First-principles data

At the DFT-r2SCAN level, an interstitial Cu atom (Cu_i) in Si (charge state +1) (remark: such values missed their lab check; one k-point can split like atoms by about 0.3 eV; the frozen core may make Si's shifts 10 to 20% too large) shows an initial-state Si 2p BE shift vs. the perfect crystal (avg. of 4 atoms, 2.4 Å from defect center) of 0.55 eV, an initial-state Si 2p BE shift vs. the perfect crystal (avg. of 3 atoms, 2.7 Å from defect center) of 0.49 eV, an initial-state Si 2p BE shift vs. the perfect crystal (avg. of 3 atoms, 2.8 Å from defect center) of 0.48 eV and an initial-state Si 2p BE shift vs. the perfect crystal (avg. of 5 atoms, 4.5 Å from defect center) of 0.27 eV.
At the PBEsol + Boltzmann transport with a constant mean free path level, δ′-NbN [P63/mmc] (r2SCAN structure) (remark: the same calculation in r2SCAN missed its lab check) shows an apparent carrier concentration from the magnitude of the mean Hall coefficient at 295 K of 1.62 ×10²² cm⁻³ and a Hall mobility at 295 K normalized to a 1 nm mean free path of 1.76 cm2/V·s.
At the LAK on r2SCAN geometries level, a Ga atom (neighbours O at 1.84, 1.85, 1.88 and 1.94 Å; nearest metal Ga at 2.69 Å; 4.61 Å from the defect) at an O vacancy (charge +1; the missing O was bonded to 3 Ga; nearest metals Ga at 2.0 Å, Ga at 2.4 Å, Ga at 2.5 Å, Ga at 3.1 Å and Zn at 3.5 Å) in amorphous Ga-Zn-O with Ga:Zn = 5:1 (remark: not checked against measurements; a learned potential made the glass; the isotropic part lacks core polarization; this form is never the stable one in HSE06) shows an isotropic ⁶⁹Ga hyperfine interaction A_iso of 78.4 MHz, a smallest-magnitude principal value of the ⁶⁹Ga hyperfine tensor of 75.8 MHz, an intermediate-magnitude principal value of the ⁶⁹Ga hyperfine tensor of 76.4 MHz and a principal value of A(⁶⁹Ga) with the largest magnitude of 83.2 MHz.
At the r2SCAN+rVV10 level, ZB GaN containing 8.33% calcium and 8.33% hafnium (cation basis) (zero pressure, one Ga40Ca4Hf4N48 SQS) shows an ECN of Ga of 4.0, a d_mean(Ga), bond length of 1.955 Å, an ECN of Hf of 4.0, a d_mean(Hf), bond length of 2.039 Å, an ECN of Ca of 4.0 and a d_mean(Ca), bond length of 2.259 Å.
According to transition-state theory on rev-vdW-DF2//r2SCAN+rVV10, HfCl4 adsorbed on a full inhibitor layer of 1,2-ethanedithiol (bound by ethanedithiol + NH2* → C2H5S2* + NH3; 3.4 per nm²), less one molecule per cell, on a-Si3N4 with 4.3 NH2/nm² and 4.3 NH/nm² (in-plane cell area 1.16 nm², pressure of the gas 10 Pa) (remark: not checked against measurements; one patch of a glass that a learned potential made; the reference layer relaxed to a lower form; the slab has a lower form; with estimated vibrations) has a log10 of the equilibrium fractional coverage of the molecular (non-dissociated) precursor state at 250 °C, ignoring its reactions of -4.1.
At the RPBE//rev-vdW-DF2 level, the surface reaction cyclo[CH2CH2CHCHCH](ads) → CpH(ads) + H(ads) on Hf/N-terminated HfN(100) (remark: not checked against measurements; the program warned about an electronic state) shows an energy of reaction with all species adsorbed separately of -0.01 eV.
According to binary-encounter-Bethe (BEB) theory on Hartree-Fock orbitals with an ωB97M-V threshold, gaseous As(O)H (name: hydridooxoarsenic) (remark: not checked against measurements) has a k_iz (Maxwellian, T_e = 2 eV) of 1.4e-16 m³/s, a k_iz (Maxwellian, T_e = 3 eV) of 1.1e-15 m³/s, a k_iz (Maxwellian, T_e = 5 eV) of 7.3e-15 m³/s and a k_iz (Maxwellian, T_e = 10 eV) of 3.7e-14 m³/s.
At the LAK on r2SCAN geometries level, a Zn atom (bonded to 5 O; to 6 O without the defect; 3.54 Å from the defect) at interstitial H (charge -1; as H on metal; nearest metals Zn at 1.6 Å, Ga at 2.4 Å, Ga at 2.6 Å, Zn at 3.3 Å and Zn at 3.4 Å) in amorphous InGaZnO4 (cooled at 270 K/ps) (remark: such values missed their lab check; a learned potential made the glass; usually not the lowest form at this charge; includes a lasting rearrangement of the glass) shows a ⁶⁷Zn C_Q of 13.4 MHz.
At the DFT-r2SCAN level, a hydroxyl's O at an O vacancy holding two H (charge +2) in In2O3 in the amorphous state (remark: such values missed their lab check; a learned potential made the glass) shows an unsigned ¹⁷O QCC (C_Q), avg. of 4 sites of 5.55 MHz, a smallest absolute ¹⁷O NQCC (C_Q) of 4 oxygen sites of 5.11 MHz, a largest absolute ¹⁷O NQCC (C_Q) of 4 oxygen sites of 5.93 MHz and a 1σ scatter of absolute ¹⁷O C_Q values over 4 sites of 0.37 MHz.
At the RPBE level, a Ga dangling bond with two As and one O back-bond near the Al2O3/Ga-terminated GaAs(001) interface (0.8 Å into the GaAs from interface 1, the upper cation-terminated (001) face of GaAs against Al2O3, total charge 0, reaction: Ga• + H2O → Ga-OH + H) (remark: one path at one site in one model; the released atom ends up bonded, not free; an end point may not be fully relaxed; not checked against measurements) shows a relative energy of the transition state (zero: separated neutral dangling bond and H2O gas molecule) of 1.16 eV.
At the DFT-r2SCAN level, interstitial S diffusion in AlN (path: the lowest for long-range travel, charge 0) (remark: not checked against measurements) shows a lowest principal value of the migration dipole tensor, P_saddle − ⟨P_ground⟩ with the ground state averaged over its orientations (positive when it dilates the lattice) of -4.7 eV, an intermediate principal value of the saddle-point elastic dipole tensor relative to the orientation-averaged ground state (positive = expansive) of -2.2 eV and a largest principal value of the saddle-point elastic dipole tensor relative to the orientationally averaged ground-state dipole tensor (positive for lattice expansion) of 10.1 eV.
According to r2SCAN+rVV10//rev-vdW-DF2, cleavage of fluorine from surface-bound SiFI3, with SiI3 and F both staying adsorbed, on CoSi2(111) terminated by silicon (remark: the same calculation in rev-vdW-DF2 missed its lab check; a lower path, on which other bonds change too, may exist; only an estimate, as no saddle converged; further bonds break past the saddle) has a reaction barrier measured from the adsorbed reactant of 1.32 eV and a transition-state energy relative to the gas-phase reactant of 0.66 eV.
According to rev-vdW-DF2, CH2C(O)CHCO adsorbed on Rh(111) has a minimum bond length from adsorbed-species carbon to surface rhodium of 2.04 Å, a minimum bond length from adsorbed-species oxygen to surface rhodium of 2.06 Å, a longest C-H bond length in the adsorbate of 1.10 Å, a longest C–C bond in the adsorbed species of 1.48 Å and a longest C-O bond length in the adsorbate of 1.33 Å.
At the r2SCAN+rVV10 level, MoCl5 adsorbed on a full inhibitor layer of 3-hexyne (bound by hexyne → C6H9* + ½ H2; 2.7 per nm²), less one molecule per cell, on clean Cu(111) (lateral cell area: 1.48 nm²) (remark: the inhibitors move aside, over an unknown barrier) shows a shortest chlorine–copper distance, from the molecule to the surface of 2.32 Å, a shortest molybdenum–copper distance, from the molecule to the surface of 2.59 Å, a height of the precursor's Mo relative to the undisturbed layer's topmost non-H atom of -1.1 Å and a Bader charge of the adsorbate of -1.43 e.
According to r2SCAN-D4//PBE0-D3(BJ), the gas-phase reaction Si(nPr)Cl3 → Si(nPr)Cl2 + Cl has a bond-breaking enthalpy at 298 K of 455.2 kJ mol⁻¹.
At the DFT-r2SCAN level, an Y-on-Si substitution (YSi) in zinc-blende Si0.5Ge0.5 [F-43m, No. 216] (ordered compound, not a random alloy, M_tot(q = 0) = 1 μB, M_tot(q = -1) = 0 μB) (remark: such values missed their lab check) shows a Franck–Condon relaxation energy in charge state 0 after a vertical transition from charge state -1 of 0.16 eV, a S_HR in charge state 0, from the geometry of charge state -1 of 27, an effective phonon energy at charge 0, 0/-1 configuration coordinate of 6 meV, a Franck–Condon relaxation energy in charge state -1 after a vertical transition from charge state 0 of 0.17 eV, a S_HR in charge state -1, from the geometry of charge state 0 of 18 and an effective phonon energy at charge -1, 0/-1 configuration coordinate of 9 meV.
According to binary-encounter-Bethe (BEB) theory on Hartree-Fock orbitals with an ωB97M-V threshold, gaseous TeH(SiH3) (name: hydrido(silyl)tellurium) (remark: not checked against measurements) has a peak electron-impact total ionization cross section (TICS) of 10.2 Å² and a peak position of the electron-impact ionization cross section of 54 eV.
According to CCSD(T)//ωB97X-D3(BJ), the gas-phase electron–C2F5I collision process yielding the C2F5⁺ fragment ion, a neutral I atom and 2 free electrons (parent molecule: pentafluoroiodoethane) has a thermochemical threshold at 0 K of 11.47 eV.
According to transition-state theory on HSE06-D3(BJ)//r2SCAN+rVV10, tetrakis(dimethylamido)titanium adsorbed on a full inhibitor layer of bis(dimethylamino)dimethylsilane (bound by SiMe2(NMe2)2 + H* → SiC4H12N* + C2H7N; 2.1 per nm²), less one molecule per cell, on non-crystalline SiO2 with 4.1 surface OH groups per square nanometer (in-plane cell area 1.45 nm², pressure of the gas 10 Pa) (remark: not checked against measurements; one patch of a glass that a learned potential made; the reference layer relaxed to a lower form; the slab has a lower form; with estimated vibrations) has a log10 of the equilibrium fractional coverage of the molecular (non-dissociated) precursor state at 250 °C, ignoring its reactions of -7.9.
At the RPBE level, an ordered substitutional alloy with Al occupying 1/4 of the Ga sites in GaN [P6_3mc, No. 186] (hexagonal wurtzite, P3m1-symmetric Ga3AlN4 cell with no net charge, containing pure Al (0001) atomic layers, stretched along [0001], free of lateral and shear stress) shows a σ_true at 1% tensile strain of 3.16 GPa, a σ_true at 2.5% tensile strain of 7.82 GPa, a σ_true at 5% tensile strain of 15.1 GPa, a σ_true at 7.5% tensile strain of 21.4 GPa, a σ_true at 10% tensile strain of 26.1 GPa and a σ_true at 12.5% tensile strain of 28.1 GPa.
At the DFT-HSE06 level, a C-on-O substitution (CO) in alpha-Ga2O3 [R-3c, No. 167] shows a nearest-neighbour distance d_NN of C (neighbour: Ga), charge -2 of 1.89 Å and a displacement of C from the lattice site in charge state -2 of 0.05 Å.
According to transition-state theory on HSE06-D3(BJ)//r2SCAN+rVV10, the reaction Si (adatom) + Ga (top layer) → Si (top layer) + Ga (adatom) (an adatom's exchange into the top layer) on unpassivated clean GaSb(110) surface (1.58 nm² slab cell) (remark: not checked against measurements) has a log10[k(400 °C)/s⁻¹], starting from an intermediate of 4.9, a log10[k(550 °C)/s⁻¹], starting from an intermediate of 6.3 and a log10[k(700 °C)/s⁻¹], starting from an intermediate of 7.3.
According to unimolecular rate theory on ωB97M(2)//PBE0-D3(BJ), gaseous cyclo[C(C(CH3)2)CHCHC(CH2)CHCH] (10 Pa in 100 Pa of N2) (remark: the same calculation in ωB97M-V missed its lab check on main-group rates; faster routes may be missing) has a log10(k_max / s⁻¹) for total one-step unimolecular decomposition at 100 °C, with k_max an upper bound of -22.9, a log10(k_max / s⁻¹) for total one-step unimolecular decomposition at 200 °C, with k_max an upper bound of -14.5, a log10(k_max / s⁻¹) for total one-step unimolecular decomposition at 300 °C, with k_max an upper bound of -8.9, a log10(k_max / s⁻¹) for total one-step unimolecular decomposition at 400 °C, with k_max an upper bound of -5.0 and a minimum possible temperature for the overall single-step unimolecular decomposition rate to reach 0.01 s⁻¹ of 505 °C.
According to a collision-limit estimate on r2SCAN-D4//PBE0-D3(BJ), the gas-phase reaction WMe5 → WMe4 + Me (remark: not checked against measurements) has an upper-bound log10 k(p→∞) at 200 °C, with k in s⁻¹ of 0.8, an upper-bound log10 k(p→∞) at 300 °C, with k in s⁻¹ of 3.8 and an upper-bound log10 k(p→∞) at 400 °C, with k in s⁻¹ of 5.9.
According to r2SCAN+rVV10, one NH3 molecule in fluorosilicate glass (SiOF) with 7% F (modelled as Si36F8O68) (at one cell's bottleneck, centred 2.26 Å from the nearest atom of the undisturbed glass, closest contact H to O 2.19 Å, at the transition state) (remark: the glass is a bond-switching model; a lower path may be missing) has a 7th highest harmonic normal-mode frequency of the gas species with the glass network fixed of 610 cm⁻¹, a 8th highest harmonic normal-mode frequency of the gas species with the glass network fixed of 480 cm⁻¹, a 9th highest harmonic normal-mode frequency of the gas species with the glass network fixed of 320 cm⁻¹, a 10th highest harmonic normal-mode frequency of the gas species with the glass network fixed of 290 cm⁻¹ and a 11th highest harmonic normal-mode frequency of the gas species with the glass network fixed of 240 cm⁻¹.
At the r2SCAN+rVV10 level, the reaction SiHCl3(g) → SiHCl2* + Cl* (dissociative adsorption; the two halves go to the two atoms of one dimer) at whichever two nearby dimer atoms give the lowest path (bare Ge and bare Ge) on clean Ge(001)-(2×1) under −1.5% biaxial strain (2.48 nm² slab cell) (remark: this method missed its lab check on barriers) shows a barrier height referenced to the adsorbed state of 0.37 eV, an apparent barrier referenced to separated reactants of -0.03 eV, a ΔE‡_rev of 1.59 eV and an E_a,overall (largest energy increase from any state to a later one) of 0.37 eV.
According to DFT-PBEsol, the Σ67 (972)[-111] symmetric tilt grain boundary in fcc Al (remark: not checked against measurements) has a separation work of 1.80 J m⁻².
At the B2GP-PLYP-D3(BJ)//ωB97X-D3(BJ) level, cleavage of the SbBr–Br bond in gas-phase SbBr2 (remark: not checked against measurements) shows a dissociation energy at 0 K of 2.65 eV.
According to r2SCAN+rVV10//rev-vdW-DF2, C2H4 adsorbed on Si/Ti-terminated Ti5Si3(0001) (remark: the same calculation in rev-vdW-DF2 missed its lab check on binding energies; run without spin, with rev-vdW-DF2's change with spin added; the program warned about an electronic state) has a harmonic Gibbs free energy of adsorption at 10 Pa and 200 °C of -0.90 eV, a harmonic Gibbs free energy of adsorption at 10 Pa and 300 °C of -0.64 eV and a harmonic Gibbs free energy of adsorption at 10 Pa and 400 °C of -0.38 eV.
At the RPBE level, a 4-atom Ti cluster on bare cubic TaN(100), distorted (lowest form found, unreacted with the surface) (remark: the same calculation in r2SCAN+rVV10 missed its lab check; rests on an intact structure that is metastable against reacting with the surface; a soft, vacancy-free slab, unlike the real crystal) shows an energy gain per atom on clustering of isolated adatoms (positive if clustering is favorable) of 1.03 eV, an energy cost of splitting off one atom as an isolated adatom of 2.00 eV, an E_form per atom (vs. bulk metal) of 0.60 eV, a cohesive energy per atom of the adsorbed cluster, including its bonding to the surface, vs. free atoms (positive = bound) of 4.22 eV and an energy to split into supported clusters of 2 and 2 atoms of 1.90 eV.
According to PBEsol ΔSCF on r2SCAN geometries, a C-on-O substitution next to a Cl-on-O substitution (CO–ClO) in baddeleyite (ZrO2) (charge -1, on the O site with 4 Zr at 2.15 to 2.27 Å and the O site with 3 Zr at 2.05 to 2.16 Å, atom: C with 4 Zr at 2.14 to 2.19 Å and 2 O at 2.72 to 2.76 Å, part of the defect) (remark: such values missed their lab check; less sure, as charge may have moved towards the hole) has a C 1s XPS chemical shift vs. interstitial C (q = +4) of -10.66 eV.
At the DFT-r2SCAN level, PtGe2 [Pnnm, No. 58] (after r2SCAN structural relaxation, unit cell with c < a < b) shows a ρ₀λ product along a (constant mean free path approximation) of 19.8 ×10⁻¹⁶ Ω m², a ρλ along the b axis at constant λ of 13.4 ×10⁻¹⁶ Ω m², a ρ₀λ product along c (constant mean free path approximation) of 18.8 ×10⁻¹⁶ Ω m² and a constant-mean-free-path ρλ (harmonic mean over the three principal axes) of 16.8 ×10⁻¹⁶ Ω m².